[GGA-PBEsol] Ge6S3SeSn2Te4 (Pm, #6): density = 5.846 g/cm³, mean distance to the nearest neighbour = 2.756 Å, lattice constant a = 7.029 Å, lattice constant b = 4.057 Å, lattice constant c = 13.73 Å, β of the conventional cell = 99.80 °
[r²SCAN] MoPdVW (I4mm, #107): density = 12.14 g/cm³, mean distance to the nearest neighbour = 2.659 Å, lattice constant a = 4.426 Å, lattice constant c = 24.42 Å, mean distance from V to its 14 nearest neighbours = 2.861 Å, mean distance from W to its 14 nearest neighbours = 2.865 Å